We ran rev-vdW-DF2 on the reaction Ru(C2H5)Cp(CO)2* + O* → Ru(C2H4)Cp(CO)2* + OH* on Ru(0001) precovered with 7.5 O per nm² (1.59 nm² cell) (remark: this method missed its lab check on clean surfaces' barriers; the clean surface's cell may differ in width) and found that its difference in gas-referenced transition-state energy between the covered and clean surfaces (covered − clean) is 1.69 eV.

We ran optB88-vdW//rev-vdW-DF2 on the elementary step H<sub>2</sub>* → 2H* on Mo(321) with a C precoverage of 7.2 × 10¹⁴ atoms/cm² (supercell area of 1.11 nm²) (remark: the same calculation in rev-vdW-DF2 missed its lab check on clean surfaces' barriers; the surface itself rearranges; the clean surface's value is doubtful) and found that its difference in gas-referenced transition-state energy between the covered and clean surfaces (covered − clean) is 0.00 eV.